Simulation summary

Q: What does revPBE give for ordered Ga$_{0.25}$In$_{0.25}$Al$_{0.5}$N (space group P4/mmm, tetragonal) (at 4 gigapascals)?
A: The mean electron mass is 0.28 m_e.

Q: What does DFT-PBEsol give for Ge$_2$ScSbTe$_5$ (space group Cm, monoclinic) (remark: doubtful: the gap is so narrow that the bands may be inverted)?
A: The mean electron mass is 0.08 m_e.

Q: What does DFT-PBEsol give for ordered SrHf$_{0.5}$Zr$_{0.5}$O$_3$ (space group Fm$\bar{3}$m, cubic)?
A: The mean electron mass is 0.48 m_e.

Q: What does DFT-PBEsol give for LuGaAl2O6 (space group Cm)?
A: The mean electron mass is 0.36 m_e.